Formula	Space group	Case	Theory	Remark	Result
AgNbZn2	P4/mmm	lattice fixed to that of NbAu2Ag	r2SCAN+SOC	-	density of states within about 0.2 eV of the Fermi energy 0.421 states/eV per atom; average Fermi velocity 5.872 10⁵ m/s
CdCuMg	P4/nmm	lattice fixed to that of MgAgCu	HISS+SOC	-	theoretical energy band gap 0.00 eV
Al2InNi3	R-3m	-	PBEsol	-	elastic modulus C33 190.5 GPa; elastic modulus C44 50.34 GPa; intraband plasma frequency ω_p (isotropic average) 4.260 eV; unscreened plasma energy in the basal plane 3.062 eV; bare c-axis plasma frequency ω_p,c 5.975 eV; ρ_0λ averaged over transport directions 14.86 10⁻¹⁶ Ω m²
AgAl2Zn	P4/mmm	-	r²SCAN	-	volume per atom 16.0 Å³/atom
CGa2O	I-42d	lattice fixed to that of Al2CO	HSE06	-	theoretical energy band gap 3.08 eV
Al2CuNi	R3m	-	PBEsol	-	density of states within about 0.2 eV of the Fermi energy 0.351 states/eV per atom; G_VRH 62.99 GPa; Young's modulus (Voigt–Reuss–Hill average) 164.0 GPa; elastic modulus C11 202.0 GPa; elastic modulus C12 103.8 GPa; elastic modulus C13 84.66 GPa
CTe2 (carbon ditelluride)	Pa-3	-	rev-vdW-DF2	doubtful: the differences between the cells may be largely numerical noise or rounding	lowest q = 0 optical phonon frequency ν_opt (minus sign if imaginary) -43.16 cm⁻¹
F6PtTl	C2/m	-	vdW-DF3-opt1	-	density of states within about 0.2 eV of the Fermi energy 0.232 states/eV per atom